Q: What does HSE06 give for Re on Mg's site in MgO [Fm-3m] (in its lowest form at each charge) (remark: the supercell may bias an open shell's anisotropy; not checked against measurements)?
A: The lowest principal value of the elastic dipole (positive if it expands the crystal) (charge 0) is 2.8 eV, the middle principal value of the elastic dipole (positive if it expands the crystal) (charge 0) is 2.8 eV and the highest principal value of the elastic dipole (positive if it expands the crystal) (charge 0) is 4.7 eV.

Task: estimate the LAK on r²SCAN geometries result for a Zn atom (bonded to 3 O; to 4 O without the defect; 2.27 Å from the defect) at an O vacancy (charge +2; the missing O was bonded to 4 Zn; nearest metals Zn at 2.3 Å, Zn at 2.5 Å, Zn at 2.7 Å, Zn at 2.7 Å and Ga at 3.3 Å) in amorphous oxide of Ga and Zn in the atomic ratio 1:1 (remark: such values missed their lab check; a learned potential made the glass).
Answer: quadrupole coupling C_Q of ⁶⁷Zn 51.7 MHz

Task: estimate the G0W0@PBEsol on r²SCAN+rVV10 geometries result for KNbO3 crystallized in a perovskite lattice ((111)-oriented film under +2% biaxial strain, space group Cm) (remark: not checked against measurements).
Answer: calculated band gap 4.11 eV

Task: estimate the binary-encounter-Bethe (BEB) theory on Hartree-Fock orbitals with an ωB97M-V threshold result for gaseous PbMe (name: methyllead) (remark: this method missed its lab check; too low, as an outer core shell is left out).
Answer: peak total electron-impact ionization cross section 8.28 Å²

Q: What does RPBE on r²SCAN geometries give for one impact of a neutral 75 eV Ar atom on bare Ru(0001) (incident along the normal, on a line that passes 0.77 Å from Ru at the top and 1.30 Å from Ru 2.0 Å below the top, slab at 0 K, at the moment of the greatest force on the projectile) (remark: not checked against measurements; one trajectory, not a mean)?
A: The potential energy (relative to the slab at rest and the projectile far away) is 38.41 eV.

Q: What does HSE06 give for an oxygen–zirconium defect pair (O_{i}–Zr_{Hf}) in baddeleyite-type hafnium dioxide (charge +1, spin 1/2, about C1 symmetry, nucleus: O with 3 Hf at 2.05 to 2.13 Å and 1 O at 2.29 Å, 2.29 Å from the atom with the most spin) (remark: this charge is never the stable one)?
A: The isotropic ¹⁷O hyperfine coupling a is -23.7 MHz, the axial ¹⁷O hyperfine coupling b (A∥ = a + 2b) is -17.7 MHz, the quadrupole coupling eQVzz/h of ¹⁷O is 1.15 MHz, the field-gradient asymmetry η is 0.32, the net spin on the atom (in its Voronoi cell) is 0.101 electrons and the net s spin on the atom (in its PAW sphere) is 0.004 electrons.

Task: estimate the r²SCAN + one-dimensional multiphonon theory with HSE06 coupling result for a manganese–germanium defect pair (MnGa–GeGa) in wurtzite gallium(III) nitride [P6_3mc, #186] (total spin moment of 3 μB in the +2 charge state and 4 μB in the +1 charge state) (remark: the pair isn't bound at some charges; from an extrapolated curve; other routes probably dominate; such values missed their lab check badly, and real capture can be far faster).
Answer: direct multiphonon capture cross-section at 300 K (electron capture at charge +2) 4.5e-21 cm²

Q: What does r²SCAN+rVV10//rev-vdW-DF2 give for the reaction MoO2Br2* → MoOBr2* + O* on Si-terminated tetragonal MoSi2(112) precovered with 6.5 CH3 per nm² (1.24 nm² cell) (remark: the same calculation in rev-vdW-DF2 missed its lab check on clean surfaces' barriers; the layer has a lower arrangement that the search missed; the saddle has no imaginary mode on a rigid slab; the surface itself rearranges; the layer rearranges into a higher form than its reference, and a lower one may exist; may include a further rebuilding of the surface)?
A: The energy of the transition state relative to the gas-phase reactant is -1.65 eV and the energy of the transition state less that on the clean surface, both relative to the gas is 1.67 eV.

Task: estimate the r²SCAN+rVV10 result for the etch step HF(g) → F (on 1 Ta) + H (on 1 OH) (HF splitting its H-F bond, starting over Ta and O) on amorphous Ta2O5 with 4.7 OH per nm² (1.27 nm² cell) (remark: one patch of a glass that a learned potential made; the surface is metastable, as it has a lower form).
Answer: zero-point correction to the activation barrier (from the adsorbed state) 0.01 eV, zero-point correction to the transition-state energy (relative to the separated reactants) 0.07 eV, zero-point correction to the adsorption energy before reaction 0.07 eV and zero-point correction to the reaction energy (from the separated reactants to the product) 0.14 eV

Task: estimate the DD-RSH-CAM result for hafnium on the gallium site (HfGa) in ordered Ga0.875Al0.125As [F-43m, #216] (ordered alloy, 24g Wyckoff site, 4-fold As coordination, average bond length 2.46 Å).
Answer: distance from the Hf atom to its nearest neighbour, As (charge +1) 2.58 Å, displacement of the Hf atom from the lattice site (charge +1) 0.09 Å, distance from the Hf atom to its nearest neighbour, As (charge 0) 2.56 Å and displacement of the Hf atom from the lattice site (charge 0) 0.04 Å

Q: What does HISS give for a Si dangling bond (backed by three O) near the interface of SiO2 on Si0.75Ge0.25(110) strained to Si (4.3 Å into the amorphous SiO2 from interface 2, total charge 0, reaction: Si-H + HCl → Si-Cl + H2) (remark: one path at one site in one model; an end point may not be fully relaxed; the reactants have a lower arrangement; not checked against measurements)?
A: The forward barrier is 1.16 eV and the reaction energy (final less initial state) is -1.51 eV.

Task: estimate the LAK on r²SCAN geometries result for an O atom (bonded to 3 Ga; 2.96 Å from the defect) at an O vacancy (charge 0; the missing O was bonded to 3 Ga; nearest metals Ga at 1.4 Å, Ga at 1.7 Å, Ga at 2.4 Å, Ga at 3.5 Å and In at 3.6 Å) in amorphous In-Ga-Zn oxide (In:Ga:Zn = 1:4:1) (remark: such values missed their lab check; a learned potential made the glass).
Answer: quadrupole coupling C_Q of ¹⁷O 4.57 MHz